Simulation summary

Crystal	System	Functional	Remark	Result
otherwise clean Si(001)-2×1 with an in-plane strain of +1.5%	reaction PH2* → PH* + H* (decomposition of an adsorbed fragment; the group's H moves to a surface Si atom that is two bonds from its site, and its P atom bonds to a surface Si atom that is bonded to its site) at the two atoms of one dimer (Si-PH2 and Si-H), 2.44 nm² cell	r²SCAN+rVV10	this method missed its lab check on barriers; a bare dimer is flat rather than buckled in some state; a spin crossing wasn't calculated; on this stretched face a flat dimer may be lower	activation energy barrier (Ea) 0.85 eV; Ea,rev 1.11 eV
α-cristobalite SiO₂(101) surface with 2.4 trimethylsiloxy groups/nm² and 2.4 OH/nm²	etch step (*O)Si(CH3)3 + SF4(g) → (*O)SiF(CH3)2 + CH3(SF3)(g) (SF4 replacing CH3), 1.63 nm² cell	RPBE//r²SCAN+rVV10	r2SCAN+rVV10 missed its lab check on barriers; a lower path may exist	energy barrier from the adsorbed state 2.11 eV; energy of the transition state relative to the isolated reactants 2.62 eV; reverse activation barrier relative to the adsorbed products 4.25 eV; maximum energy climb along the path through desorption, from any state to a later one 2.62 eV